Task: estimate the HSE06 on r²SCAN geometries result for a Zn atom (bonded to 4 O; 3.78 Å from the defect) at an O vacancy (charge 0; the missing O was bonded to 1 Ga and 3 Zn; nearest metals Zn at 1.4 Å, Zn at 1.8 Å, Zn at 1.8 Å, Ga at 3.2 Å and Zn at 3.2 Å) in amorphous oxide of Ga and Zn in the atomic ratio 1:2 (remark: such values missed their lab check; a learned potential made the glass; includes a lasting rearrangement of the glass).
Answer: quadrupole coupling C_Q of ⁶⁷Zn 10.1 MHz

Task: estimate the HSE06 on r²SCAN geometries result for a Zn atom (bonded to 3 O and 1 H; to 5 O without the defect; 1.67 Å from the defect) at an O vacancy holding one H (charge -1; as H on metal; the missing O was bonded to 1 In, 2 Ga and 1 Zn; nearest metals Ga at 1.7 Å, Zn at 2.1 Å, In at 2.3 Å, Ga at 2.6 Å and Ga at 3.4 Å) in amorphous In-Ga-Zn oxide (In:Ga:Zn = 1:4:1) (remark: such values missed their lab check; a learned potential made the glass; metals trap two of the electrons, and in HSE06 such forms are almost never as stable as charge +1; includes a lasting rearrangement of the glass).
Answer: quadrupole coupling C_Q of ⁶⁷Zn 26.0 MHz

Q: What does LAK on r²SCAN geometries give for a Zn atom (bonded to 4 O; 3.70 Å from the defect) at an O vacancy holding one H (charge -1; as H on metal; the missing O was bonded to 4 In; nearest metals In at 1.7 Å, In at 2.4 Å, In at 2.5 Å, In at 2.5 Å and Zn at 2.8 Å) in amorphous In-Zn oxide (In:Zn = 2:1) (remark: such values missed their lab check; a learned potential made the glass; it may ionize in a larger cell; metals trap two of the electrons, and in HSE06 such forms are almost never as stable as charge +1; includes a lasting rearrangement of the glass)?
A: The quadrupole coupling C_Q of ⁶⁷Zn is -14.3 MHz.

Q: What does HSE06 on r²SCAN geometries give for a Zn atom (bonded to 4 O; 3.87 Å from the defect) at an O vacancy (charge 0; the missing O was bonded to 1 Ga and 3 Zn; nearest metals Zn at 1.4 Å, Zn at 1.8 Å, Zn at 1.9 Å, Ga at 3.0 Å and Zn at 3.4 Å) in amorphous Ga-Zn oxide (Ga:Zn = 1:5) (remark: such values missed their lab check; a learned potential made the glass; includes a lasting rearrangement of the glass)?
A: The quadrupole coupling C_Q of ⁶⁷Zn is -19.5 MHz.

Q: What does LAK on r²SCAN geometries give for a Zn atom (bonded to 5 O; 3.81 Å from the defect) at interstitial H (charge -1; as H on metal; nearest metals Zn at 1.6 Å, In at 1.9 Å, Zn at 2.7 Å, Zn at 3.0 Å and Zn at 3.1 Å) in amorphous oxide of In and Zn in the atomic ratio 1:3 (remark: such values missed their lab check; a learned potential made the glass; usually not the lowest form at this charge)?
A: The quadrupole coupling C_Q of ⁶⁷Zn is 7.1 MHz.

Task: estimate the LAK on r²SCAN geometries result for a Zn atom (neighbours O at 1.95, 1.99, 2.11 and 2.26 Å; nearest metal Ga at 3.04 Å; 3.37 Å from the defect) at an O vacancy (charge +2; the missing O was bonded to 2 Ga and 2 Zn; nearest metals Ga at 1.8 Å, Ga at 2.0 Å, Zn at 2.1 Å, Zn at 2.6 Å and Zn at 3.4 Å) in amorphous oxide of Ga and Zn in the atomic ratio 1:1 (remark: such values missed their lab check; a learned potential made the glass; the sign means little, as η is near 1).
Answer: quadrupole coupling C_Q of ⁶⁷Zn -29.5 MHz and field-gradient asymmetry η 0.97

Q: What does HSE06 on r²SCAN geometries give for a Zn atom (bonded to 4 O; 2.53 Å from the defect) at an O vacancy (charge +2; the missing O was bonded to 5 Zn; nearest metals Zn at 2.0 Å, Zn at 2.1 Å, Zn at 2.1 Å, Zn at 2.5 Å and Zn at 2.5 Å) in amorphous In-Zn oxide (In:Zn = 1:2) (remark: such values missed their lab check; a learned potential made the glass; includes a lasting rearrangement of the glass; the sign means little, as η is near 1)?
A: The quadrupole coupling C_Q of ⁶⁷Zn is -31.2 MHz.

Task: estimate the r²SCAN result for a Zn atom (bonded to 4 O; 3.70 Å from the defect) at an O vacancy (charge +2; the missing O was bonded to 2 In, 1 Ga and 1 Zn; nearest metals Zn at 2.3 Å, Ga at 2.3 Å, In at 2.4 Å, In at 2.4 Å and Zn at 3.7 Å) in InGaZnO4 (amorphous, quench rate = 3 K/ps) (remark: such values missed their lab check; a learned potential made the glass).
Answer: quadrupole coupling C_Q of ⁶⁷Zn 28.7 MHz and field-gradient asymmetry η 0.72

Task: estimate the r²SCAN result for a Zn atom (bonded to 3 O; to 4 O without the defect; 2.08 Å from the defect) at an O vacancy (charge 0; the missing O was bonded to 1 In and 3 Zn; nearest metals Zn at 1.7 Å, In at 1.8 Å, Zn at 2.1 Å, Zn at 2.2 Å and Zn at 3.2 Å) in amorphous oxide of In and Zn in the atomic ratio 1:5 (remark: such values missed their lab check; a learned potential made the glass; includes a lasting rearrangement of the glass; the sign means little, as η is near 1).
Answer: quadrupole coupling C_Q of ⁶⁷Zn 20.9 MHz and field-gradient asymmetry η 0.95

Task: estimate the LAK on r²SCAN geometries result for a Zn atom (bonded to 4 O at 1.89 to 2.03 Å) in amorphous oxide of Ga and Zn in the atomic ratio 2:1 (pristine structure from quench run 5) (remark: such values missed their lab check; a learned potential made the glass).
Answer: quadrupole coupling C_Q of ⁶⁷Zn -22.9 MHz

Q: What does r²SCAN give for a Zn atom (bonded to 4 O; 2.78 Å from the defect) at interstitial H (charge -1; as a hydroxyl; nearest metals Ga at 2.3 Å, Zn at 2.3 Å, Zn at 2.6 Å, Zn at 2.7 Å and Zn at 2.8 Å) in amorphous In-Ga-Zn oxide (In:Ga:Zn = 1:3:6) (remark: such values missed their lab check; a learned potential made the glass; metals trap two of the electrons, and in HSE06 such forms are almost never as stable as charge +1)?
A: The quadrupole coupling C_Q of ⁶⁷Zn is 25.5 MHz and the field-gradient asymmetry η is 0.54.

Q: What does HSE06 on r²SCAN geometries give for a Zn atom (bonded to 4 O; 3.94 Å from the defect) at an O vacancy (charge 0; the missing O was bonded to 3 In; nearest metals In at 1.9 Å, In at 2.0 Å, In at 2.6 Å, Ga at 2.7 Å and Ga at 3.2 Å) in amorphous In-Ga-Zn oxide (In:Ga:Zn = 2:1:3) (remark: such values missed their lab check; a learned potential made the glass)?
A: The quadrupole coupling C_Q of ⁶⁷Zn is 12.3 MHz.